DFT results

When BaCa₇W₈O₃₂ (space group P-4) is calculated with r2SCANh, the D_calc is 6.20 g/cm³ and the formation energy with respect to competing phases is 14 meV per atom.

We ran r2SCAN+rVV10 on SnGe4Si3 (space group P-43m) and found that its D_calc is 4.50 g/cm³, its formation energy with respect to competing phases is 57 meV per atom and its cohesive energy of the solid is 4.21 eV per atom.

We ran r2SCAN+U+rVV10 on Cr₂Br₃Cl₃ (space group R3) and found that its D_calc is 3.82 g/cm³ and its formation energy with respect to competing phases is 8 meV per atom.

We ran PBEsol on RbNi6In3Sb2 (space group P-3m1) and found that its D_calc is 7.57 g/cm³, its formation energy with respect to competing phases is 67 meV per atom and its density of states at the Fermi energy is 0.71 per eV per atom.

We ran r2SCAN on TiGeO4 (space group Cmmm) and found that its D_calc is 5.17 g/cm³, its formation energy with respect to competing phases is 15 meV per atom and its cohesive energy of the solid is 5.88 eV per atom.

We ran r2SCAN on LaPd5Si (space group P4/mmm) and found that its D_calc is 9.66 g/cm³, its formation energy with respect to competing phases is 51 meV per atom, its cohesive energy of the solid is 4.91 eV per atom and its density of states at the Fermi energy is 0.15 per eV per atom.

We ran r2SCAN on KLiBaSrH6 (space group F-43m) and found that its D_calc is 2.80 g/cm³, its formation energy with respect to competing phases is 159 meV per atom and its cohesive energy of the solid is 2.44 eV per atom.

When Co₇Zn₂ (space group C2/m) is calculated with r2SCAN, the D_calc is 8.87 g/cm³, the formation energy with respect to competing phases is 65 meV per atom, the cohesive energy of the solid is 3.96 eV per atom and the density of states at the Fermi energy is 0.67 per eV per atom.